Computed values

## interstitially incorporated Mn in amorphous HfO$_2$, charge q = +4, E$_F$ − E$_{VBM}$ = E$_g$/2, mean of the per-cell minimum-energy sites
HSE06 on r2SCAN geometries results
remark: not checked against measurements; a learned potential made the glass; the glass settled further in some cells
solution energy relative to a free manganese atom: -1.14 eV

## non-crystalline SiOₓ of composition x = 1.75 (Si$_{40}$O$_{70}$ cell), one HF molecule, lowest-energy solute site in one amorphous cell, centred 2.57 Å from the nearest atom of the solute-free host, minimum solute–host separation r(H–O) = 1.64 Å
rev-vdW-DF2 on r2SCAN+rVV10 geometries results
remark: not checked against measurements; the glass is a bond-switching model
solution energy (relative to the free gas, negative if bound): -0.45 eV

## interstitially incorporated Ir in amorphous HfAl$_2$O$_5$, charge q = +3, E$_F$ − E$_{VBM}$ = E$_g$/2, mean of the per-cell minimum-energy sites
DFT-r2SCAN results
remark: not checked against measurements; a learned potential made the glass; the glass settled further in some cells
solution energy referenced to bulk Ir: 4.91 eV
solution energy relative to a free iridium atom: -2.19 eV

## As$_2$Se$_3$ in the amorphous state, one Ar atom, lowest-energy solute site in one amorphous cell, centred 2.85 Å from the nearest atom of the solute-free host, minimum solute–host separation r(Ar–As) = 3.40 Å
rev-vdW-DF2 on r2SCAN+rVV10 geometries results
remark: not checked against measurements; a learned potential made the glass
solution energy (relative to the free gas, negative if bound): -0.03 eV